Simulation summary

Q: What does PBEsol on r2SCAN+rVV10 geometries give for perovskite LaAlO3 ((110) film at -2% biaxial strain, space group Imma, pseudocubic axes a ≤ b) (remark: not checked against measurements)?
A: The mean Born effective charge of La along a is 4.49 e, the mean Born effective charge of La along b is 4.50 e, the mean Born effective charge of La along c is 4.37 e, the mean Born effective charge of Al along a is 2.90 e, the mean Born effective charge of Al along b is 2.91 e and the mean Born effective charge of Al along c is 2.89 e.